Simulation summary

KBiTi2O6 [P4/mmm] by revTPSS (remark: doubtful: it includes the strain energy of another functional's geometry) -> formation energy -2.43 eV per atom
YLuAl4C4 [P4/m] by DFT-PBEsol -> formation energy 0.21 eV per atom
K2AgAlCl6 [Fm-3m] by DFT-PBE -> formation energy -1.52 eV per atom
Ga3PAs2 [I-4m2] by SCAN (remark: doubtful: it includes the strain energy of another functional's geometry) -> formation energy -0.39 eV per atom
BaPbSn2Se6 [P4/mmm] by PET-OMat-S (machine-learned potential) -> formation energy -0.47 eV per atom
ordered Hf0.75Zr0.25O2 [P1] by DFT-PBE -> formation energy -3.51 eV per atom
CoPtNi2 [Pmmm] by SevenNet-0 (machine-learned potential) -> formation energy -0.02 eV per atom
Mo3Ru3P2 [Pm] by DFT-PBE (remark: doubtful: it includes the strain energy of another functional's geometry) -> formation energy -0.13 eV per atom
ordered VS0.5Se1.5 [P3m1] by DFT (LDA) (remark: doubtful: it includes the strain energy of another functional's geometry) -> formation energy -0.81 eV per atom
SnCdS2 [P-6m2] by rev-vdW-DF2 -> formation energy -0.35 eV per atom
PtCoO2 [R-3m] by DFT-PBEsol -> formation energy -1.00 eV per atom
InAl2P3 [R3] by DFT-PBEsol (remark: doubtful: it includes the strain energy of another functional's geometry) -> formation energy -0.44 eV per atom